Calculated properties

* Hf5Si3 [P63/mcm], Ni substituting for Si, 1 in 12: r²SCAN-L average DOS within approximately ±0.4 eV of the Fermi level 0.564 states/eV per atom
* CaLa2CSn [#65]: DFT (PBEsol) cell volume per atom 26.3 Å3/atom
* intermetallic Ti2V4Co5Ir [#44]: HSE06 hybrid DFT theoretical band gap 0.00 eV
* intermetallic Ti6MoCo5 [#12], Al substituting for Co (AlCo) (site 2 of 3), substitution level 1/15: r²SCAN+rVV10 near-E_F spin polarization 52.54 %, maximum local spin moment 1.405 Bohr magnetons
* magnesium bismuth nitride Mg2BiN [#166], (11-20) surface plane, 9.9 Å slab: r²SCAN+D4 work function Φ 4.14 eV
* (0 0 1) Rb2CuCl2Br2 surface [#64], 3.6 Å slab: r2SCAN meta-GGA specific surface energy 0.15 J m-2
* CaFeOSe [#4], neutral vacant Se site (VSe), 32 atoms/cell: AM05 theoretical energy separation between the highest filled and lowest empty states 0.155 eV
* ScAlO3 perovskite [Pnma], Ge substituting for Al, 25% Ge: BEEF-vdW (remark: doubtful) total spin magnetic moment of the cell 0.405 Bohr magnetons, maximum local spin moment 0.136 Bohr magnetons
* Ir4Co5 [I4/mmm], (100) surface, 7.7 Å film: optPBE-vdW magnetization M 0.99 Bohr magnetons per atom
* (11-20) intermetallic CaPdAgZn surface [#160], 4.4 Å slab: r²SCAN+SOC average DOS within approximately ±0.2 eV of the Fermi level 0.367 states/eV per atom
* BaPd2PSb [Fmmm], Se substituting for P, 1 in 6: r2SCAN meta-GGA substitution energy E_sub -0.49 eV
* PdPt2NiGe2 [P3m1]: MACE-MPA-0 (machine-learned potential) cell volume per atom 15.3 Å3/atom